We ran DFT (r2SCAN) on Ba₂TiSnO₆ (space group Fm3̄m) (remark: doubtful) and found that its electron effective mass is 3.15 m_0.